First-principles data

At the r²SCAN level, an In atom (bonded to 6 O at 2.06 to 2.33 Å) (the higher in coupling of 2 such) in amorphous InZnO_x (In/Zn = 2/1) (quenched sample no. 6, free of defects) (remark: such values missed their lab check, which had only other elements; a learned potential made the glass; the sign means little, as η is near 1) shows a ¹¹⁵In quadrupole coupling C_Q (eQV_zz/h) of -169 MHz and an EFG tensor asymmetry of 0.96.